Calculated properties

- wurtz-stannite Cu₂MgSiSe₄, Pt dopant on a Si site, site fraction 1/4: HSE unit-cell parameter a 7.985 Å, b-axis lattice constant 6.752 Å, unit cell dimension c 6.587 Å, ⟨d⟩ from the doped site to its 4 NNs 2.424 Å, lattice volume change on a per-atom basis -0.506 %
- rhombohedral Al₂Cu₂Ni in #160, neutral Cu on the Al site (next to 6 Al and 6 Cu), 35-atom supercell: GGA-PBEsol density of states N(E) averaged over approximately EF ± 0.4 eV 0.480 states/eV per atom